{"formula": "PdHf2Ge2", "sg": "P4/mbm", "case": "(100) surface, slab thickness = 6.5 Å", "xc": "r²SCAN", "mean distance to the closest neighbouring atom [Å]": 2.603, "distance between the top and bottom atomic planes of the slab [Å]": 5.519, "shortest nearest-neighbor distance [Å]": 2.482}
{"formula": "IrMnMoSi", "sg": "F-43m", "case": "(110) surface, slab thickness = 6.3 Å", "xc": "r²SCAN", "remark": "doubtful", "mean distance to the closest neighbouring atom [Å]": 2.543, "distance between the top and bottom atomic planes of the slab [Å]": 4.563, "shortest nearest-neighbor distance [Å]": 2.507}
{"formula": "Sr4Mg3Ag", "sg": "P4/mmm", "case": "(110) surface, 14.3 Å film", "xc": "r²SCAN", "mean distance to the closest neighbouring atom [Å]": 3.434, "distance between the top and bottom atomic planes of the slab [Å]": 11.95, "shortest nearest-neighbor distance [Å]": 3.233}
{"formula": "NiPdHf", "sg": "I4mm", "case": "(110) surface, slab thickness = 9.3 Å", "xc": "r²SCAN", "mean distance to the closest neighbouring atom [Å]": 2.562, "distance between the top and bottom atomic planes of the slab [Å]": 6.923, "shortest nearest-neighbor distance [Å]": 2.517}
{"formula": "Cd2Zn2S3Se", "sg": "R3m", "case": "(11-20) surface, 8.0 Å film", "xc": "HSE", "mean distance to the closest neighbouring atom [Å]": 2.384, "distance between the top and bottom atomic planes of the slab [Å]": 6.626, "shortest nearest-neighbor distance [Å]": 2.272}
{"formula": "GaFeMn2", "sg": "Fm-3m", "case": "(110) surface, slab thickness = 8.2 Å", "xc": "GGA-PBEsol", "mean distance to the closest neighbouring atom [Å]": 2.445, "distance between the top and bottom atomic planes of the slab [Å]": 6.159, "shortest nearest-neighbor distance [Å]": 2.375}
{"formula": "rhombohedral BaCeO3", "sg": "R-3c", "case": "(11-20) surface, 12.5 Å film", "xc": "r²SCAN", "mean distance to the closest neighbouring atom [Å]": 2.286, "distance between the top and bottom atomic planes of the slab [Å]": 11.20, "shortest nearest-neighbor distance [Å]": 2.040}
{"formula": "ZrTi2In5", "sg": "I4/mmm", "case": "(100) surface, 8.5 Å film", "xc": "r²SCAN", "mean distance to the closest neighbouring atom [Å]": 2.926, "distance between the top and bottom atomic planes of the slab [Å]": 6.938, "shortest nearest-neighbor distance [Å]": 2.780}
{"formula": "SrZn2", "case": "(10-11) film, about 14 Å thick, with Ca for the outermost Sr", "xc": "GGA-PBEsol", "mean distance to the closest neighbouring atom [Å]": 2.760, "thickness d from the bottommost to the topmost atom [Å]": 11.24, "nearest-neighbour distance from a substitution site to the rest of the slab [Å]": 3.019}
{"formula": "CoAgRb2Cl6", "sg": "P-3m1", "case": "(10-10) surface, slab thickness = 5.9 Å", "xc": "HSE", "mean distance to the closest neighbouring atom [Å]": 2.520, "distance between the top and bottom atomic planes of the slab [Å]": 3.609, "shortest nearest-neighbor distance [Å]": 2.273}
{"formula": "TaZn2N3", "sg": "Cmc21", "case": "(100) surface, slab thickness = 14.6 Å", "xc": "HSE", "mean distance to the closest neighbouring atom [Å]": 1.941, "distance between the top and bottom atomic planes of the slab [Å]": 12.92, "shortest nearest-neighbor distance [Å]": 1.877}
{"formula": "Al6CuNiPt2", "sg": "Cm", "case": "(010) surface, slab thickness = 4.1 Å", "xc": "r²SCAN", "mean distance to the closest neighbouring atom [Å]": 2.469, "distance between the top and bottom atomic planes of the slab [Å]": 2.134, "shortest nearest-neighbor distance [Å]": 2.409}
{"formula": "In4P3Sb", "case": "(11-20)-oriented film, ~11 Å thick ({110} of the parent cubic lattice), outermost Sb replaced by As", "xc": "GGA-PBEsol", "mean distance to the closest neighbouring atom [Å]": 2.563, "thickness d from the bottommost to the topmost atom [Å]": 9.379, "nearest-neighbour distance from a substitution site to the rest of the slab [Å]": 2.603}
{"formula": "Au3GaSn", "sg": "P21/m", "case": "(100) surface, 10.9 Å film", "xc": "r²SCAN", "mean distance to the closest neighbouring atom [Å]": 2.702, "distance between the top and bottom atomic planes of the slab [Å]": 9.427, "shortest nearest-neighbor distance [Å]": 2.614}
{"formula": "SnWS4", "sg": "Cm", "case": "freestanding sheet, 4L", "xc": "r2SCAN+rVV10", "mean distance to the closest neighbouring atom [Å]": 2.440, "thickness d from the bottommost to the topmost atom [Å]": 21.12, "mean interlayer d-spacing [Å]": 5.986}
{"formula": "CdPbOCl2", "sg": "P21/c", "case": "(001) surface, slab thickness = 8.9 Å", "xc": "HSE", "mean distance to the closest neighbouring atom [Å]": 2.292, "distance between the top and bottom atomic planes of the slab [Å]": 10.25, "shortest nearest-neighbor distance [Å]": 2.027}